We ran GGA-PBEsol on LaZr2Ga2 (space group I4/mmm, No. 139) and found that its density of states N(E) averaged over approximately E_F ± 0.2 eV is 1.131 states/eV per atom, its direction-averaged Drude plasma frequency is 4.305 eV, its ω_p (basal plane) is 4.168 eV, its Drude ħω_p (c-axis component) is 4.566 eV, its directionally averaged resistivity–mean free path product is 10.54 10⁻¹⁶ Ω m² and its bulk resistivity × MFP, basal plane is 10.72 10⁻¹⁶ Ω m². We ran mBEEF on SrMgPdGe2 (space group I-4m2, No. 119) (+1.5% shear, axes [100] and [001]) (remark: doubtful: the cell may not be fully relaxed) and found that its density of states N(E) averaged over approximately E_F ± 0.2 eV is 0.331 states/eV per atom, its E(ε) − E(0) is 4.579 meV atom⁻¹ and its shear component of the stress tensor is 0.704 GPa. We ran GGA-PBEsol on PdAg3N (space group Pm-3m, No. 221) and found that its density of states N(E) averaged over approximately E_F ± 0.2 eV is 0.143 states/eV per atom, its G_H is 45.41 GPa, its modulus of elasticity (Hill average) is 122.7 GPa, its elastic stiffness c11 is 237.5 GPa, its elastic stiffness c12 is 87.28 GPa and its elastic stiffness c44 is 32.02 GPa. We ran GGA-PBEsol on Ta2HfC2Si (space group I4mm, No. 107) (lattice fixed to that of Ta2NbC2Si) and found that its density of states N(E) averaged over approximately E_F ± 0.2 eV is 0.356 states/eV per atom. We ran HLE17 on Y3Co2Ga (space group P4/mmm, No. 123) and found that its density of states N(E) averaged over approximately E_F ± 0.2 eV is 0.538 states/eV per atom, its spin polarisation near the Fermi level is -4.88 % and its largest single-site spin moment (m_max) is 1.532 μB. We ran M06-SX on Nb2S (space group P4/nmm) and found that its density of states N(E) averaged over approximately E_F ± 0.2 eV is 0.349 states/eV per atom. When TaNbWSi6 (space group P2, No. 3) is calculated with BEEF-vdW, the density of states N(E) averaged over approximately E_F ± 0.2 eV is 0.297 states/eV per atom. When TaPdZn2 (space group P4/mmm, No. 123) is calculated with OFR2, the density of states N(E) averaged over approximately E_F ± 0.2 eV is 0.381 states/eV per atom and the average band velocity magnitude at E_F is 5.593 10⁵ m/s.